Simulation summary

Task: estimate the hybrid DFT (HSE06) result for near-interfacial V_O defect with one N atom added, a-SiO2 on a-InGaZnO4 (1.2 Å into the a-InGaZnO4 from interface 2) (remark: one site in one model; an unsure charge correction; not checked against measurements).
Answer: E_b(N) at constant q = -1 (vs. free N atom, E_b > 0 means bound) 5.86 eV

Q: What does transition-state theory on rev-vdW-DF2//r²SCAN+rVV10 give for the reaction [C5H6O2]H* + Ru(dmpd)2 → [C5H6O2]Ru(dmpd)* + Hdmpd (Ru(dmpd)2 = bis(2,4-dimethylpentadienyl)ruthenium) at a full inhibitor layer of acetylacetone (enol) (bound by Hacac → C5H7O2* + ½ H2; 2.5 per nm²), less one molecule per cell, on clean Ru(0001) (at a gas pressure of 10 Pa, in a 1.57 nm² simulation cell) (remark: not checked against measurements; from a constrained structure, not a true saddle; with estimated vibrations)?
A: The log10(r_net / s⁻¹) per site at 150 °C, competing reactions neglected is -9.9, the log10(r_net / s⁻¹) per site at 250 °C, competing reactions neglected is -8.5 and the log10(r_net / s⁻¹) per site at 350 °C, competing reactions neglected is -7.6.

Q: What does optB88-vdW//r²SCAN+rVV10 give for the reaction Hf(NMe2)4 → Hf(NMe2)3* + NMe2* (Hf(NMe2)4 = tetrakis(dimethylamido)hafnium) at a full inhibitor layer of pyridine (bound by pyridine → C5H4N* + H*; 3.8 per nm²), less one molecule per cell, on bare C54 TiSi2(001) surface (simulation cell cross-section 1.57 nm²) (remark: not checked against measurements; the inhibitors move aside, over an unknown barrier; the slab has a lower form)?
A: The energy of the adsorbed products relative to the separated reactants is 0.71 eV.

Q: What does RPBE//rev-vdW-DF2 give for MoHOCl2 on Mo(110) (remark: the same calculation in rev-vdW-DF2 missed its lab check; a pose with a barely broken bond is lower; some starts fell apart, so it may be short-lived)?
A: The formation energy relative to Mo(s), HCl(g), H2O(g) and H2(g) is -3.02 eV.